Calculations on the Ge–H complex (Ge_Y–H_i) in bixbyite Y2O3 (charge -1, spin 1/2, on the Y site with 6 O at a mean 2.28 Å, about C1 symmetry, nucleus: Y with 6 O at 2.13 to 2.37 Å, 3.42 Å from the atom with the most spin) with HSE06 (remark: this charge is never the stable one; the isotropic part lacks core polarization) yield a ⁸⁹Y hyperfine A-tensor eigenvalue of smallest magnitude of -2.77 MHz, a ⁸⁹Y hyperfine A-tensor eigenvalue of second-largest magnitude of -3.03 MHz and a largest-magnitude principal value of the ⁸⁹Y hyperfine tensor of -6.24 MHz.